DFT results

According to r2SCAN, a Ga atom (with a share of the trapped electrons; neighbours O at 1.85, 1.88 and 1.90 Å; nearest metal Zn at 2.38 Å; 2.46 Å from the defect) at an O vacancy holding one H (charge -1; as H on metal; the missing O was bonded to 2 Ga and 1 Zn; nearest metals Ga at 1.7 Å, Zn at 1.9 Å, Ga at 2.5 Å, Zn at 3.2 Å and Ga at 3.3 Å) in amorphous In-Ga-Zn oxide (In:Ga:Zn = 1:3:6) (remark: such values missed their lab check; a learned potential made the glass; it may ionize in a larger cell; metals trap two of the electrons, and in HSE06 such forms are almost never as stable as charge +1) has a ⁷¹Ga quadrupolar coupling constant C_Q of 11.2 MHz and an EFG asymmetry parameter η of 0.74.

According to LAK on r²SCAN geometries, a Ga atom (bonded to 4 O at 1.84 to 1.87 Å) in amorphous In-Ga-O with In:Ga = 2:1 (defect-free, melt-quenched sample 3) (remark: such values missed their lab check; a learned potential made the glass) has a ⁷¹Ga quadrupolar coupling constant C_Q of 17.8 MHz.

According to LAK on r²SCAN geometries, a Ga atom (bonded to 4 O at 1.81 to 1.92 Å) in amorphous In-Ga-Zn oxide (In:Ga:Zn = 1:3:2) (defect-free, quenched sample 8) (remark: such values missed their lab check; a learned potential made the glass) has a ⁷¹Ga quadrupolar coupling constant C_Q of 13.2 MHz.

At the r2SCAN level, a Ga atom (bonded to 5 O; to 4 O without the defect; 2.72 Å from the defect) at interstitial H (charge -1; as a hydroxyl; nearest metals Ga at 2.4 Å, Ga at 2.5 Å, Ga at 2.5 Å, Ga at 2.7 Å and Ga at 2.8 Å) in amorphous In-Ga-O with In:Ga = 1:5 (remark: such values missed their lab check; a learned potential made the glass; metals trap two of the electrons, and in HSE06 such forms are almost never as stable as charge +1; the sign means little, as η is near 1) shows a ⁷¹Ga quadrupolar coupling constant C_Q of -16.5 MHz and an EFG asymmetry parameter η of 0.98.

At the r²SCAN with semicore states level, a Ga atom (bonded to 4 O at 1.81 to 1.88 Å) in a-In–Ga–Zn–O with cation ratio In:Ga:Zn = 1:4:1 (defect-free, melt-quenched sample 8) (remark: such values missed their lab check; a learned potential made the glass) shows a ⁷¹Ga quadrupolar coupling constant C_Q of 17.9 MHz.

According to LAK on r²SCAN geometries, a Ga atom (bonded to 4 O at 1.83 to 1.88 Å) (the 3rd highest in coupling of 3 such) in amorphous In-Ga-O with In:Ga = 1:1 (defect-free, melt-quenched sample 8) (remark: such values missed their lab check; a learned potential made the glass) has a ⁷¹Ga quadrupolar coupling constant C_Q of -17.7 MHz.

At the r²SCAN with semicore states level, a Ga atom (bonded to 4 O at 1.85 to 1.89 Å) in non-crystalline Ga₂O₃ (defect-free, melt-quenched sample 6) (remark: such values missed their lab check; a learned potential made the glass) shows a ⁷¹Ga quadrupolar coupling constant C_Q of 20.0 MHz.

According to HSE06 on r²SCAN geometries, a Ga atom (bonded to 5 O; to 4 O without the defect; 2.61 Å from the defect) at interstitial H (charge -1; as a hydroxyl; nearest metals Ga at 2.3 Å, Ga at 2.4 Å, Ga at 2.6 Å, Zn at 2.7 Å and Ga at 3.1 Å) in amorphous Ga-Zn-O with Ga:Zn = 5:1 (remark: such values missed their lab check; a learned potential made the glass; metals trap two of the electrons) has a ⁷¹Ga quadrupolar coupling constant C_Q of -22.6 MHz.

According to r2SCAN, a Ga atom (bonded to 4 O; 3.07 Å from the defect) at an O vacancy holding two H (charge 0; as two H on metals; the missing O was bonded to 2 Ga and 1 Zn; nearest metals Ga at 1.8 Å, Zn at 2.0 Å, Zn at 3.0 Å, Zn at 3.1 Å and Ga at 3.2 Å) in amorphous Ga-Zn oxide (Ga:Zn = 1:1) (remark: such values missed their lab check; a learned potential made the glass; includes a lasting rearrangement of the glass) has a ⁷¹Ga quadrupolar coupling constant C_Q of 18.0 MHz and an EFG asymmetry parameter η of 0.76.

According to r2SCAN, a Ga atom (neighbours O at 1.81, 1.81, 1.86 and 1.88 Å; nearest metal Zn at 2.79 Å; 2.4 Å from the defect) at interstitial H (charge +1; as a hydroxyl; nearest metals Ga at 2.4 Å, In at 2.6 Å, Zn at 2.7 Å, Ga at 2.9 Å and Zn at 3.4 Å) in low-density non-crystalline InGaZnO₄ (mass density 5.24 g/cm³) (remark: such values missed their lab check; a learned potential made the glass) has a ⁷¹Ga quadrupolar coupling constant C_Q of 9.9 MHz and an EFG asymmetry parameter η of 0.85.

At the LAK on r²SCAN geometries level, a Ga atom (neighbours O at 1.84, 1.86, 1.86 and 1.89 Å; nearest metal Ga at 3.22 Å; 2.24 Å from the defect) at interstitial H (charge +1; as a hydroxyl; nearest metals Ga at 2.2 Å, Ga at 2.4 Å, Ga at 2.5 Å, In at 2.9 Å and Ga at 3.3 Å) in amorphous In-Ga-O with In:Ga = 1:2 (remark: such values missed their lab check; a learned potential made the glass) shows a ⁷¹Ga quadrupolar coupling constant C_Q of 17.1 MHz and an EFG asymmetry parameter η of 0.23.

According to r2SCAN, a Ga atom (bonded to 4 O; 2.77 Å from the defect) at interstitial H (charge -1; as a hydroxyl; nearest metals Zn at 2.6 Å, In at 2.7 Å, Ga at 2.8 Å, In at 2.9 Å and In at 2.9 Å) in a-In–Ga–Zn–O with cation ratio In:Ga:Zn = 5:1:6 (remark: such values missed their lab check; a learned potential made the glass; it may ionize in a larger cell; metals trap two of the electrons, and in HSE06 such forms are almost never as stable as charge +1) has a ⁷¹Ga quadrupolar coupling constant C_Q of 13.7 MHz and an EFG asymmetry parameter η of 0.76.

At the HSE06 on r²SCAN geometries level, a Ga atom (bonded to 4 O; 3.57 Å from the defect) at an O vacancy holding two H (charge +2; as one H on metal and a hydroxyl; the missing O was bonded to 2 Ga and 1 Zn; nearest metals Ga at 1.7 Å, Zn at 2.0 Å, Ga at 2.5 Å, Zn at 2.9 Å and Ga at 3.1 Å) in amorphous Ga-Zn oxide (Ga:Zn = 2:1) (remark: such values missed their lab check; a learned potential made the glass; includes a lasting rearrangement of the glass) shows a ⁷¹Ga quadrupolar coupling constant C_Q of 9.7 MHz.

At the r²SCAN with semicore states level, a Ga atom (bonded to 5 O at 1.85 to 2.05 Å) in amorphous In-Ga oxide (In:Ga = 3:1) (defect-free, quenched sample 5) (remark: such values missed their lab check; a learned potential made the glass; the sign means little, as η is near 1) shows a ⁷¹Ga quadrupolar coupling constant C_Q of 6.9 MHz.

At the LAK on r²SCAN geometries level, a Ga atom (bonded to 5 O at 1.85 to 2.07 Å) in amorphous In-Ga-Zn oxide (In:Ga:Zn = 3:2:1) (defect-free, quenched sample 5) (remark: such values missed their lab check; a learned potential made the glass) shows a ⁷¹Ga quadrupolar coupling constant C_Q of 20.2 MHz.

At the HSE06 on r²SCAN geometries level, a Ga atom (bonded to 4 O; 3.20 Å from the defect) at interstitial H (charge -1; as a hydroxyl; nearest metals Zn at 2.3 Å, Ga at 2.5 Å, In at 2.7 Å, In at 3.0 Å and Ga at 3.1 Å) in a-In–Ga–Zn–O with cation ratio In:Ga:Zn = 2:3:1 (remark: such values missed their lab check; a learned potential made the glass; it may ionize in a larger cell; metals trap two of the electrons, and in HSE06 such forms are almost never as stable as charge +1; includes a lasting rearrangement of the glass) shows a ⁷¹Ga quadrupolar coupling constant C_Q of -9.3 MHz.